[rev-vdW-DF2] elementary step Al(CH₃)₃Cl* + * → Al(CH₃)₃* + Cl* on Ni₂Al₃(101̄1) with Al termination (remark: the saddle has no imaginary mode on a rigid slab; an earlier saddle may be higher): Al-Cl distance in the transition state (breaking bond) = 3.10 Å, net Bader charge on the adsorbate in the transition state = -1.49 e, zero-point correction to the forward barrier = -0.01 eV